Calculated properties

| Compound | Space group | Case | Theory | Remark | Result |
|---|---|---|---|---|---|
| Heusler TiCo2Al | Fm-3m | Cr_Co defect, 1 in 16 | r2SCAN meta-GGA | - | unit-cell parameter a 5.824 Å; average distance from the dopant site to its 8 nearest neighbors 2.574 Å; relative change in mean atomic volume 1.298 % |
| CaIrZn2 | Cmcm | - | DFT (PBEsol) | - | transverse acoustic velocity v_T in polycrystalline form 1.696 km/s; Debye temperature from elastic constants 214.6 K |
| ordered Cs1.5KLi0.5Bi | R-3m | - | MACE-MPA-0 (machine-learned potential) | - | enthalpy of formation -0.38 eV/atom |
| CsCl-type ruthenium monosilicide | Pm-3m | Au_Si defect, 1 in 16 | DFT (PBEsol) | - | DOS within ~0.4 eV of E_F 0.248 states/eV per atom |
| Ca4Pt3 | R-3m | V_Ca⁰ defect (5-fold site), 28-atom cell, Pt-rich | DFT (PBEsol) | - | formation energy 0.95 eV |
| 1T-PtSe2 | P-3m1 | Na substituting for Pt, 1 in 18 | HSE06 hybrid DFT | - | DOS within ~0.4 eV of E_F 0.150 states/eV per atom |
| Ti5Co | P6_3/mmc | V_Ti⁰ defect (12-fold site), 36-atom cell, Ti-rich | DFT-LDA | doubtful: it includes the strain energy of another functional's geometry | formation energy 2.30 eV |
| Y3GeTe2 | P-3m1 | H_i⁰ defect, 24-atom cell | DFT (PBEsol) | - | DOS within ~0.4 eV of E_F 0.303 states/eV per atom |
| NbMo2 | I4/mmm | - | DFT (PBEsol) | - | enthalpy of formation -0.11 eV/atom |
| ordered AlP0.75As0.25 | Amm2 | V_P⁰ defect (site 2 of 4), 32-atom cell, from the pure elements | HSE06 hybrid DFT | doubtful: it includes the strain energy of another functional's geometry | formation energy 4.61 eV |
| Cd2Si2P3As | P1 | - | HSE06 hybrid DFT | - | unit-cell parameter a 10.51 Å; lattice constant b 10.51 Å; lattice constant c 11.54 Å |
| Sc2TiGa9 | P4/mmm | V_Ga⁰ defect (site 2 of 4), 24-atom cell, from the pure elements | BEEF-vdW | doubtful: it includes the strain energy of another functional's geometry | formation energy 0.52 eV |
| Mg3Y3AuCu2 | P-62m | (10-10)-oriented surface, 12.8 Å film | r2SCAN meta-GGA | - | DOS within ~0.2 eV of E_F 0.857 states/eV per atom |
| Ni3In4 | C2/m | (110) surface, 3.9 Å film | r2SCAN meta-GGA | - | work function Φ 3.84 eV |
| Mg3IrAu2 | P4/mmm | (110) surface, 13.4 Å film | v2-sregTM | - | work function Φ 4.24 eV |
| ordered Ta0.5Nb0.5As0.125P0.875 | Cm | Hf_Ta defect (site 2 of 4), 1 in 8 | r²SCAN-L | - | DOS within ~0.4 eV of E_F 0.331 states/eV per atom |
| RuRhAlSi | F-43m | (110) surface, 10.4 Å film | DFT-LDA | - | work function Φ 5.15 eV |
| HfPd2Si2 | I4/mmm | Si_Pd⁰ defect, 25-atom cell | MS1 | - | DOS within ~0.4 eV of E_F 0.343 states/eV per atom |
| Cu2CdGeS3Se | Cm | - | HSE06 hybrid DFT | - | separation of the closest pair of atoms 2.243 Å |
| ditungsten nitride | P6_3/mmc | - | HISS | - | DOS within ~0.4 eV of E_F 0.381 states/eV per atom |
| wurtzite-stannite copper zinc germanium sulfide | Pmn2_1 | Pb_Cu defect, 1 in 8 | MACE-MPA-0 (machine-learned potential) | - | substitutional energy 1.06 eV |
| antiperovskite Ba3SnO | Pm-3m | La substituting for Ba, 8.33% La | vdW-DF | - | computed ε(lowest unoccupied) − ε(highest occupied) 0.000 eV |
| ScZrIn | P63/mmc | (10-10) surface, 4.3 Å film | HSEsol+SOC | - | computed electronic band gap 0.00 eV |
| Nb4O5 | P4_2/nmc | (001)-oriented surface, 9.6 Å film | HSE06 hybrid DFT | doubtful: it includes the strain energy of another functional's geometry | surface formation energy 2.07 J m⁻² |
| Hf2VPtN | P4/mmm | Hf_V⁰ defect, 30-atom cell | PBEsol+DMFT | - | maximum dynamically screened moment of a d shell in the paramagnetic state 1.047 μ_B; maximum instantaneous local moment of a d shell 2.049 μ_B |
| Y3Pt2Ni | P2_1/m | (001)-oriented surface, 10.5 Å film | r²SCAN+rVV10 | - | DOS within ~0.2 eV of E_F 0.682 states/eV per atom |
| ordered PbS0.625Se0.375 | P-1 | Te_Se defect (site 1 of 2), 1 in 6 | DFT (PBEsol) | - | unit-cell parameter a 4.242 Å; lattice constant b 9.498 Å; lattice constant c 11.23 Å; average distance from the dopant site to its 6 nearest neighbors 3.139 Å; relative change in mean atomic volume 1.078 % |
| TaIr | P4/mmm | - | mBEEF | - | DOS within ~0.4 eV of E_F 0.726 states/eV per atom |
| triiron aluminide | Fm-3m | Au_Fe defect (next to 8 Fe), 1 in 24 | r2SCAN meta-GGA | - | unit-cell parameter a 5.824 Å; average distance from the dopant site to its 8 nearest neighbors 2.582 Å; relative change in mean atomic volume 1.967 % |
| CsCl-type RhIn | - | Ga_In defect, 1 in 16 | PET-OMAD-S (machine-learned potential) | - | substitutional energy -0.29 eV |
| NaO3Cl | P2_13 | (001)-oriented surface, 9.9 Å film | HSE06 hybrid DFT | - | computed electronic band gap 7.00 eV |
| Cr8BC3 | P422 | - | SevenNet-l3i5 (machine-learned potential) | - | V/N 9.1 A^3/atom |